Crystal & System & Method & VBM depth below vacuum [eV] \\
\hline
hexagonal YH$_3$O$_3$(0001) & 7.0 Å film & DFT-r2SCAN & 5.8 \\